First-principles data

According to r²SCAN, an O atom (bonded to 1 Ga and 2 Zn at 1.84 to 1.95 Å) in amorphous InGaZnO4 of low density (5.24 g/cm³) (defect-free, quenched sample 7) (remark: such values missed their lab check; a learned potential made the glass) has a ¹⁷O C_Q of 5.52 MHz and an EFG tensor asymmetry of 0.59.